DFT results

compound  case  functional  shortest Cr-N distance (centre to ligand) [Å]  longest Cr-N distance (centre to ligand) [Å]  intrinsic atomic orbital charge on the central Cr [e]  Bader charge on the central Cr [e]
gaseous Cr(triaz)3  triaz: 1,3-diisopropyltriazenido  PBE0-D3(BJ)  2.019  2.038  1.23  1.78